compound  system  method  result
gaseous Sc(NCO)3⁺  doublet, cation of: tris(isocyanato)scandium  ωB97X-D3(BJ)  Hirshfeld charge q(Sc) 1.12 e; least positive Hirshfeld charge on one isocyanato ligand -0.18 e; most positive Hirshfeld charge on one isocyanato ligand 0.03 e; Hirshfeld spin on Sc -0.02; lowest Hirshfeld spin population on one isocyanato ligand 0.00; highest Hirshfeld spin population on one isocyanato ligand 0.51
gaseous ScCl3(AsH3)⁻  doublet, anion of: (arsine)trichloroscandium  ωB97X-D3(BJ)  Hirshfeld charge q(Sc) 0.14 e; lowest Hirshfeld partial charge on any Cl atom -0.41 e; highest net charge on an individual chlorine atom from Hirshfeld population analysis -0.39 e; Hirshfeld charge on the arsine ligand 0.05 e; Hirshfeld spin on Sc 0.83; Hirshfeld spin density on each chlorine atom 0.02
gaseous ScF⁻  doublet, anion of: scandium monofluoride  ωB97X-D3(BJ)  Hirshfeld charge q(Sc) -0.59 e; Hirshfeld charge q(F) -0.41 e; Hirshfeld spin on Sc 1.00; Hirshfeld spin on F 0.00
gaseous ScH(vinyl)2  name: hydridodivinylscandium  ωB97X-D3(BJ)  Hirshfeld charge q(Sc) 0.60 e; Hirshfeld atomic charge of the terminal H on the Sc centre -0.24 e; Hirshfeld charge on each vinyl ligand -0.18 e
gaseous Sc(NH2)3  name: triamidoscandium  ωB97X-D3(BJ)  Hirshfeld charge q(Sc) 0.76 e; Hirshfeld charge per amido ligand -0.25 e